* ScAlBN3 [P3m1]: r2SCAN+rVV10 calculated electronic band gap 3.04 eV
* rock-salt scandium nitride [Fm-3m], under biaxial strain of +1.5% in the (001) plane: PBEsol wavenumber of the lowest-lying optical phonon at the Brillouin zone centre (negative if imaginary) 254.0 cm^-1
* SSe5W3, free-standing 2D crystal, biaxially strained in plane by +0.5%: HSE06@PBE calculated electronic band gap 2.18 eV
* ZrAgZnC2 [I-4m2], -0.8% biaxial strain in the (001) plane: PBE density of states within about 0.2 eV of the Fermi energy 0.437 states/eV per atom, energy difference ΔE with respect to the unstrained lattice 1.462 meV per atom, mean biaxial stress (tension positive) -1.563 GPa
* PZT 50/50 [P4/mmm], at 6 GPa: PBE (remark: doubtful) m_e* 0.77 m_0
* AlInN4Sc2 [P2/m], uniaxially strained by +2.25% along [001], zero transverse strain: LDA calculated electronic band gap 1.28 eV
* AlGaInP3 [Cm], uniaxially strained by +1% along [010], zero transverse strain: PBE0@PBE calculated smallest direct gap 3.086 eV
* NiPt3Si4 [Cmc21], (001) biaxial strain, ε_∥ = -3%, ε_⊥ = 0: PBE density of states within about 0.4 eV of the Fermi energy 0.243 states/eV per atom
* CaLa2O6Ti [P21/c], uniaxial [010] strain of +1.5%: PBEsol lattice constant a 5.603 angstrom, lattice constant b 5.941 angstrom, lattice constant c 9.817 angstrom, mass per unit volume 5.718 g/cm3, mean nearest-neighbour (NN) spacing 2.082 angstrom, minimum first-shell distance around La 2.357 angstrom
* VSiC2 [P3m1], spins alternating (10-11) planes: PBE mass per unit volume 3.849 g/cm3, mean nearest-neighbour (NN) spacing 1.914 angstrom
* ordered Sn0.5Ge0.5 [F-43m]: r2SCAN (remark: doubtful: it includes the strain energy of another functional's geometry) E_form 0.03 eV per atom
* CrVO3F [Cmcm]: PBE+U magnetic moment per atom 0.67 Bohr magnetons per atom